Computed values

BeMgGe₂As₄ (I4̄2m, tetragonal) by HSE06 → computed smallest direct gap 0.554 eV, hole mass (harmonic mean over directions) 0.155 m_e
SnSe2O6 (P21/c) by PBEsol → volume 15.1 Å³ per atom
Co3PtNi2 (P3m1) by r2SCAN → volume 11.7 Å³ per atom
SrAg2PbCl6 (R-3), +1.5% uniaxial strain along [1-100] by LDA → energy relative to the unstrained cell 0.196 meV/atom, uniaxial stress, positive in tension 0.164 GPa
TaRh (Pmma, orthorhombic), cell parameters taken from MoRh by PET-OMAD-S (machine-learned potential) → lowest optical phonon at the zone centre (negative if imaginary) 35.00 cm⁻¹
La₃RuSb (Pm3̄m, cubic) by PBEsol (remark: without LO-TO splitting) → highest zone-center phonon 135 cm⁻¹
SrAl₂Se₄ (I422, tetragonal) by PBEsol → electron effective mass 0.35 electron masses
NiB (Cmcm, orthorhombic), +4.5% [100]/[010] shear strain by PBEsol → density of states within about 0.2 eV of the Fermi level 0.289 states/eV per atom, mean Fermi velocity 4.549 10⁵ m/s, energy relative to the unstrained cell 6.912 meV/atom, shear stress 6.290 GPa
Pb₃Zn₂Te₅ (I4̄m2, tetragonal) by PBEsol → formation energy -0.16 eV per atom
Nd₂AuZnSi₂ (P6̄m2, hexagonal) by r2SCAN → computed band gap 0.00 eV
CuIn₂AsS₂ (I4̄m2, tetragonal) by r2SCAN → density 5.080 g/cm³, mean distance to the nearest neighbour 2.446 Å, lattice constant a 4.100 Å, lattice constant c 16.81 Å, mean distance from the S site to its 4 nearest neighbours 2.433 Å
CrAl₄ (Im3̄m, cubic) by r2SCAN → lowest optical phonon at the zone centre (negative if imaginary) 46.35 cm⁻¹